First-principles data

Compound & Symmetry & Functional & Calculated E$_{onset}$ − E$_g$ [eV] & Direct optical absorption onset E$_{onset}$ at 10 μm⁻¹ [eV] & α$_{dir}$(589 nm) [per μm] & Theoretical maximum power conversion efficiency of a 0.5 μm thick solar cell from direct absorption [%] \\
\hline
SrCdSbH & P3m1 & r²SCAN shifted to the HSE06 gap & 0.21 & 2.39 & 4.1 & 20.6 \\